First-principles data

PBE (216 sites) run on NV⁻ defect with three Sn atoms (one side, two back) in 3C-SiC strained by (+0.6, +0.6, 0)% finished: zero-field splitting D = 1050 MHz, rhombic splitting E = 65.1 MHz
PBE spin-spin tensor run on NV⁻ (diamond host, strain (+1, +1, +1)%) finished: zero-field splitting D = 2896 MHz